First-principles data

LaTaN2O (P3221) by HSE06 → calculated density 9.178 g/cm³, nearest-neighbor distance averaged over all atoms 2.092 Å, length of lattice vector a 5.726 Å, c-axis lattice parameter 6.957 Å, min. NN distance for Ta 1.956 Å
EuCu2Al (R-3m) by PBEsol → calculated density 6.672 g/cm³, nearest-neighbor distance averaged over all atoms 2.574 Å, length of lattice vector a 4.214 Å, c-axis lattice parameter 14.86 Å, mean Eu-site bond distance (CN = 14) 3.267 Å